Computed values

K4Ag2SbBi (space group Amm2) / r²SCAN / bulk modulus: 19 GPa
NiAu8 (space group I4/mmm) / EAM (force field) / bulk modulus: 168 GPa
Pd2AgAuSb8 (space group I4/mmm) / GGA-PBEsol / bulk modulus: 88 GPa
ScAu2Zn2Ga (space group P-3m1) / GGA-PBEsol / bulk modulus: 107 GPa
Cr9CoIr2 (space group Immm) / MACE-MPA-0 (machine-learned potential) / bulk modulus: 167 GPa
RbTlIn2I3Cl (space group Pm) / GGA-PBEsol / bulk modulus: 13 GPa
Y4InS3 (space group I4/mmm) / PET-MAD-S 1.6 (machine-learned potential) / bulk modulus: 66 GPa
TiIr3 (space group P6_3/mmc) / PET-MAD-S 1.6 (machine-learned potential) / bulk modulus: 261 GPa
In8PAs7 (space group R3m) / MACE-MPA-0 (machine-learned potential) / bulk modulus: 55 GPa
La5Zn4Al (space group P4/mmm) / PET-OMat-S (machine-learned potential) / bulk modulus: 45 GPa
HfSn2PtSe8 (space group Cm) / PET-OMAD-S+D3(BJ) (machine-learned potential) / bulk modulus: 44 GPa
ZrTi3W2Si4 (space group Amm2) / GGA-PBEsol / bulk modulus: 189 GPa
Hf2PdCu2 (space group P4/mbm) / SevenNet-l3i5 (machine-learned potential) (remark: doubtful: it relaxed to a cell whose proportions differ from the given one's by over 8%) / bulk modulus: 160 GPa
ZnInPSe (space group R3m) / PET-MAD-S 1.6 (machine-learned potential) / bulk modulus: 61 GPa
Co3PtCu5 (space group Fmm2) / MACE-MPA-0 (machine-learned potential) / bulk modulus: 157 GPa
Ge-III / r²SCAN / bulk modulus: 64 GPa; vs experiment: bulk modulus 76 GPa (Ge-III, st12, pressure derivative fixed at 5, compression)
Mg3CdTe4 (space group Pm-3m) / GGA-PBEsol / bulk modulus: 52 GPa
Ca3Bi3As2PS3 (space group Cm) / r²SCAN / bulk modulus: 54 GPa
K2GeF6 (space group P-3m1) / r²SCAN+D3(BJ) / bulk modulus: 39 GPa
Pb3Se2S (space group Cmcm) / MACE-MPA-0 (machine-learned potential) / bulk modulus: 45 GPa
Zr6AlGa2N3 (space group C2/m) / r²SCAN / bulk modulus: 149 GPa
SrIn2P2 (space group R-3m) / PET-OMAD-S (machine-learned potential) / bulk modulus: 54 GPa
Sr6TeSe2I6 (space group C2/m) / MACE-MPA-0+D3(BJ) (machine-learned potential) / bulk modulus: 22 GPa
SrIr4In6 (space group I-42m) / PET-OMat-S (machine-learned potential) / bulk modulus: 96 GPa